First-principles data

According to rev-vdW-DF2, Ta2WMo3C3N3 (P31m) has an electronic DOS in a window of about ±0.4 eV centered on the Fermi energy of 0.282 states/eV per atom.

According to DFT-PBEsol, In substituting for Si (3-fold site) in Si2CGe (Pmn21) (12.5% In) has an electronic DOS in a window of about ±0.4 eV centered on the Fermi energy of 0.096 states/eV per atom.

According to DFT-r2SCAN, TlIn3SbBi3 (Amm2) has an electronic DOS in a window of about ±0.4 eV centered on the Fermi energy of 0.341 states/eV per atom.

According to DFT-PBE, a neutral Ta vacancy (3-fold site) in Ta8C5 (R-3m) (26-atom cell) has an electronic DOS in a window of about ±0.4 eV centered on the Fermi energy of 0.433 states/eV per atom.

According to DFT-PBEsol, θ-Al2Cu (I4/mcm) has an electronic DOS in a window of about ±0.4 eV centered on the Fermi energy of 0.345 states/eV per atom.

According to DFT-PBE, ordered In0.4Al0.6 (P-1) (remark: doubtful) has an electronic DOS in a window of about ±0.4 eV centered on the Fermi energy of 0.409 states/eV per atom.

According to WC, Ge incorporated on the C sublattice (GeC) (next to 1 Nb, 4 Ta and 1 Ti) in TiTa2NbC4 (Cmmm) (25% Ge) has an electronic DOS in a window of about ±0.4 eV centered on the Fermi energy of 0.401 states/eV per atom.

At the DFT-r2SCAN level, O incorporated on the N sublattice (ON) in TaMoN (P4/nmm) (1 in 8) shows an electronic DOS in a window of about ±0.4 eV centered on the Fermi energy of 0.264 states/eV per atom.

At the vdW-DF-C09 level, C15 ZrV2 (Fd-3m) shows an electronic DOS in a window of about ±0.4 eV centered on the Fermi energy of 1.931 states/eV per atom.

According to DFT-r2SCAN, WTiSi2 (Pmm2) has an electronic DOS in a window of about ±0.4 eV centered on the Fermi energy of 0.384 states/eV per atom.

At the DFT-r2SCAN level, Cd incorporated on the Ag sublattice (CdAg) in hexagonal Ag2O (1 in 18) shows an electronic DOS in a window of about ±0.4 eV centered on the Fermi energy of 0.490 states/eV per atom.

According to revTPSS, Ni incorporated on the Ru sublattice (NiRu) in orthorhombic RuB2 (1 in 8) has an electronic DOS in a window of about ±0.4 eV centered on the Fermi energy of 0.298 states/eV per atom.

According to DFT-PBEsol, rock-salt TiC (Fm-3m) has an electronic DOS in a window of about ±0.4 eV centered on the Fermi energy of 0.161 states/eV per atom, a direction-averaged Drude plasma frequency of 3.595 eV and a (ρλ)_avg over directions of 23.41 10⁻¹⁶ Ω m².

According to WC, HfZr4CN4 (R3m) has an electronic DOS in a window of about ±0.4 eV centered on the Fermi energy of 0.300 states/eV per atom.

At the DFT-PBE level, Cu incorporated on the Co sublattice (CuCo) in D019 MoCo3 (1 in 18) shows an electronic DOS in a window of about ±0.4 eV centered on the Fermi energy of 0.967 states/eV per atom, a DOS spin polarization near EF of -2.29 %, a total spin moment per cell of 4.098 μ_B and a largest local spin magnetic moment μ_spin of 0.457 μ_B.

At the optB88-vdW level, a neutral Te interstitial in NbWS2Te2 (P-6m2) (24-atom cell) shows an electronic DOS in a window of about ±0.4 eV centered on the Fermi energy of 0.424 states/eV per atom.